Computed values

Q: What does transition-state theory on r²SCAN+rVV10 (no better than guessing on published processes) give for the initial uptake of MoO2Cl2 after the inhibitor butanal (100 Pa; a layer with a one-molecule gap in each cell wherever it stays) on uncovered Mo(110) compared with a NH2/NH3 (3:1)-terminated AlN(0001) surface, one group per top Al atom (at 10 Pa precursor) (remark: this method missed its lab check on sticking probabilities; first steps on ideal surfaces, not a film's selectivity; the limits are for a further step that takes 1 s or no time; this approach missed its lab check on selectivity; uptake on AlN is rough; uptake on Mo(110) is rough)?
A: The lower estimate of log10 of the relative uptake rate, Mo(110) vs. AlN, at T = 250 °C is 2.1, the lower estimate of log10 of the relative uptake rate, Mo(110) vs. AlN, at T = 400 °C is 2.9, the lower estimate of log10 of the relative uptake rate, Mo(110) vs. AlN, at T = 550 °C is 3.4, the upper limit of the log10 uptake-rate ratio Mo(110)/AlN at 250 °C is 5.4, the upper limit of the log10 uptake-rate ratio Mo(110)/AlN at 400 °C is 5.5 and the upper limit of the log10 uptake-rate ratio Mo(110)/AlN at 550 °C is 5.5.